a-Si:H supercell of composition H$_{12}$Si$_{108}$ (hydrogen atomic fraction 10%), reaction Si-H + HBr → Si-Br + H2 of one molecule with one Si-H bond, low-product site with a 1.5 Å Si–H bond, target Si bound to 1 H and 3 Si, leaving H bound to 1 Si by r2SCAN+rVV10 (remark: this method missed its lab check on reaction energies; a learned potential made the glass; some cells of the glass have a lower form) -> Δ$_{r}$G at 25 °C and gas partial pressures of 1 bar each, with the by-product released as a gas -0.92 eV, Δ$_{r}$G at 400 °C and gas partial pressures of 1 bar each, with the by-product released as a gas -0.82 eV, Δ$_{r}$G at 900 °C and gas partial pressures of 1 bar each, with the by-product released as a gas -0.73 eV
glassy Zn$_{2}$SiO$_{4}$, reaction Zn-O + H2 → Zn-H + H-O of one molecule with one Zn-O bond, one reaction site selected for a low transition state, bond length 3.4 Å, 3 O on the attacked Zn, 1 Si and 1 Zn on the leaving O, angles to that bond at O of 107° and 120° by r2SCAN+rVV10 (remark: this method missed its lab check on reaction energies; a learned potential made the glass; other bonds change too; the search is unsure in glasses with a metal; reducing the cations instead may be far more favourable; the attacked bond doesn't fully break; counted from a lower form of the glass) -> ΔG$_{rxn}$ (25 °C, each gas at 1 bar) 0.29 eV, ΔG$_{rxn}$ (400 °C, each gas at 1 bar) 0.79 eV, ΔG$_{rxn}$ (900 °C, each gas at 1 bar) 1.45 eV
glassy Al$_{2}$SiO$_{5}$, reaction Al-O + HCl → Al-Cl + H-O of one molecule with one Al-O bond, at one 1.7 Å bond selected for low transition-state and product energies, attacked Al coordinated by 4 O, leaving O by 2 Al, Al–O–Al angle 126° by r2SCAN+rVV10 (remark: this method missed its lab check on reaction energies; a learned potential made the glass; other bonds change too; the search is unsure in glasses with a metal; the molecule falls apart with no barrier; the attacked bond doesn't fully break) -> ΔG$_{rxn}$ (25 °C, each gas at 1 bar) -0.57 eV, ΔG$_{rxn}$ (400 °C, each gas at 1 bar) 0.04 eV, ΔG$_{rxn}$ (900 °C, each gas at 1 bar) 0.82 eV
glassy GeSe, reaction Ge-Ge + H2 → Ge-H + H-Ge of one molecule with one Ge-Ge bond, at one 2.52 Å bond picked as typical, with the attacked Ge bonded to 4 Ge, and the leaving Ge to 2 Se and 2 Ge at angles of 85°, 114° and 120° to the bond by r2SCAN+rVV10 (remark: this method missed its lab check on reaction energies; a learned potential made the glass; other bonds change too) -> ΔG$_{rxn}$ (25 °C, each gas at 1 bar) 1.30 eV, ΔG$_{rxn}$ (400 °C, each gas at 1 bar) 1.78 eV, ΔG$_{rxn}$ (900 °C, each gas at 1 bar) 2.40 eV
glassy La$_{2}$Si$_{2}$O$_{7}$, reaction La-O + CH3OH → La-OCH3 + H-O of one molecule with one La-O bond, one reaction site selected for a low transition state, bond length 2.36 Å, 6 O on the attacked La, 1 Si and 2 La on the leaving O, angles to that bond at O of 101° and 165° by r2SCAN+rVV10 (remark: this method missed its lab check on reaction energies; a learned potential made the glass; other bonds change too; the search is unsure in glasses with a metal) -> ΔG$_{rxn}$ (25 °C, each gas at 1 bar) -0.07 eV, ΔG$_{rxn}$ (400 °C, each gas at 1 bar) 0.68 eV, ΔG$_{rxn}$ (900 °C, each gas at 1 bar) 1.64 eV